DFT results

Task: estimate the r2SCAN+rVV10 result for KGaGeAs$_{2}$ (space group R3m) (temperature: 300).
Answer: lattice thermal conductivity in its best direction at 300 K by the Boltzmann equation in r2SCAN 7.75 W/(m K), mean lattice thermal conductivity with one isotope of each element at 300 K by the Boltzmann equation in r2SCAN 6.49 W/(m K), share of the heat-carrying phonons' scattering that is by four-phonon collisions at 300 K by the Boltzmann equation in r2SCAN 11.3 %, free path beyond which half of the heat is carried at 300 K by the Boltzmann equation in r2SCAN 23.3 nm, lattice thermal conductivity along a at 300 K by the Boltzmann equation in r2SCAN 7.75 W/(m K) and lattice thermal conductivity along b at 300 K by the Boltzmann equation in r2SCAN 7.75 W/(m K)

Task: estimate the r2SCAN+rVV10 result for In$_{3}$As$_{2}$P (space group P3m1).
Answer: shear modulus 30 GPa and Young's modulus 78 GPa

Task: estimate the DD-RSH-CAM with spin-orbit coupling result for the barium magnesium tungsten nitride BaMg$_{2}$WN$_{4}$ (space group P3$_{1}$21).
Answer: computed band gap 4.0 eV

Task: estimate the r2SCAN result for K5Te (space group Pmmn).
Answer: volume 63 Å³/atom

Q: What does r2SCAN+D4 give for RaHg$_{2}$Po$_{3}$ (space group Cmcm)?
A: The bulk modulus is 24 GPa.

Q: What does r2SCAN+rVV10 give for ordered Cs$_{0.5}$Rb$_{0.5}$CdBr$_{3}$ (space group R32)?
A: The magnetic moment is 0.0 μB/atom.

Task: estimate the r2SCAN result for the lithium beryllium carbide Li$_{3}$BeC$_{2}$ (space group Cm).
Answer: width of the hyperbolic range of photon energy 0.26 eV, chroma C* 9, lightness L* 56, redness a* 1, yellowness b* 9 and least plasma energy over polarisations 2.47 eV

Task: estimate the r2SCAN result for Zn$_{3}$SiO$_{5}$ (space group P2$_{1}$).
Answer: least principal strain coefficient in a field along the polar axis -5.9 pC/N, largest coupling of a shear thickness vibration 11.3 %, largest transverse coefficient e31,f of a clamped film 0.85 C/m² and largest harvesting figure e31,f²/ε 10.9 GPa

Task: estimate the HSE06 result for Sr16Al8Ta3Nb5O48 (space group P4/mmm).
Answer: formation energy -3.1 eV/atom

Q: What does Meep, on r2SCAN give for intermetallic MnIrSn (space group F$\bar{4}$3m)?
A: The contrast of the mask's dense lines is 96.1 % and the mask's difference in best focus between two pitches is 7.3 nm.

Q: What does r2SCAN+rVV10 give for BaSbSe2F (space group Pmn21)?
A: The formation energy is -1.9 eV/atom.

Q: What does HSE06 give for BeHgTe2 (space group I-42d) (carriers: both)?
A: The electron mass in HSE06, in the lightest direction is 0.16 mₑ, the electron mass in HSE06, in the heaviest direction is 0.30 mₑ, the density-of-states mass of the electrons in HSE06 is 0.20 mₑ, the assured density-of-states mass of the electrons in HSE06 is 0.15 mₑ, the complexity factor of the electrons in HSE06 is 1 and the assured complexity factor of the electrons in HSE06 is 0.9.

Q: What does HSE06 give for the barium lead vanadium oxide BaPbV$_{2}$O$_{7}$ (space group Pc)?
A: The computed band gap is 4.4 eV.

Q: What does HSE06+D3 give for gamma-ZnCl$_{2}$?
A: The formation energy is -1.4 eV/atom.
As measured, ZnCl2 (phase not stated) has a formation enthalpy of -1.4339 eV/atom (298.15 K).

Task: estimate the r2SCAN+rVV10 result for the rubidium tin telluride Rb$_{2}$SnTe$_{4}$ (space group P2$_{1}$/m).
Answer: lattice thermal conductivity in its best direction at 300 K by the Boltzmann equation in r2SCAN 0.43 W/(m K)

Q: What does r2SCAN give for the sodium tantalum oxide NaTaO$_{2}$ (space group P6$_{3}$/mmc)?
A: The volume is 11 Å³/atom.

Task: estimate the r2SCAN+U result for the calcium iron molybdenum oxide Ca$_{2}$FeMo$_{3}$O$_{12}$ (space group I4$_{1}$/a).
Answer: formation energy -2.4 eV/atom

Q: What does r2SCAN give for the cesium uranium oxide CsUO$_{3}$ (space group Pm$\bar{3}$m)?
A: The shear modulus is 77 GPa and the Young's modulus is 195 GPa.

Q: What does Boltzmann equation in r2SCAN+U give for MgVO2 (space group P4/mmm) (temperature: 300)?
A: The mean width of the phonons, as a share of their frequency, at 300 K by the Boltzmann equation in r2SCAN+U is 0.80 % and the share of the lattice thermal conductivity that is tunnelling between modes at 300 K by the Boltzmann equation in r2SCAN+U is 0.46 %.

Q: What does r2SCAN+rVV10 give for Cs$_{2}$MgP$_{2}$O$_{6}$ (space group R$\bar{3}$m)?
A: The shear modulus is 37 GPa and the Young's modulus is 97 GPa.

Q: What does HSE06, with r2SCAN's spin-orbit correction give for the tin sulfide Sn$_{3}$S$_{4}$ (space group C2/m)?
A: The computed band gap in the photodiode is 0.74 eV.

Task: estimate the Boltzmann equation in r2SCAN result for HgCdIn4Se8 (space group F-43m) (temperature: 300).
Answer: mean lattice thermal conductivity at 300 K by the Boltzmann equation in r2SCAN 1.37 W/(m K), lattice thermal conductivity in its worst direction at 300 K by the Boltzmann equation in r2SCAN 1.37 W/(m K), ratio of the best direction's lattice thermal conductivity to the worst's at 300 K by the Boltzmann equation in r2SCAN 1.00, mean width of the phonons, as a share of their frequency, at 300 K by the Boltzmann equation in r2SCAN 4.34 % and share of the lattice thermal conductivity that is tunnelling between modes at 300 K by the Boltzmann equation in r2SCAN 18.21 %

Q: What does r2SCAN+rVV10 give for Fr4SF2 (space group Cmmm)?
A: The density is 6.40 g/cm³ and the energy above competing phases is 107 meV/atom.

Q: What does r2SCAN give for the cesium indium antimonide Cs$_{3}$InSb$_{2}$ (space group C2/m) (temperature: 300)?
A: The lattice thermal conductivity along c at 300 K by the Boltzmann equation in r2SCAN is 0.17 W/(m K).